Simulation summary

- surface reaction CH3OH(ads) → CH3O(ads) + H(ads) on Cp-covered Ru(0001) (1.3 Cp nm⁻²), 1.59 nm² surface supercell: RPBE//rev-vdW-DF2 (remark: any barrier to entering the layer is left out) ETS relative to the gas-phase reactant 0.71 eV